DFT results

hexagonal barium platinum gold arsenide Ba2PtAuAs2 (P-6m2, hexagonal), neutral missing Au atom, 24-atom cell
functional: GGA-PBEsol
remark: doubtful
N(E) within ~0.4 eV of EF: 0.428 states/eV per atom